Computed values

Cs4Cu4Te3Se [#8], -4.5% axial strain in the [100] direction by GGA-PBEsol → mean atomic volume 38.4 Å^3/atom
MoP2 [C2/m] by PET-OMat-S (machine-learned potential) → ΔH_f -0.50 eV atom⁻¹
LiSO3F [#12], +1.5% isotropic strain within the (001) plane by CHGNet 0.3.0+D3(BJ) (machine-learned potential) (remark: without LO-TO splitting) → highest Γ-point phonon frequency 1253 cm-1
Cr7Ge [#200] by DFT-LDA (remark: doubtful: it includes the strain energy of another functional's geometry) → ΔH_f -0.01 eV atom⁻¹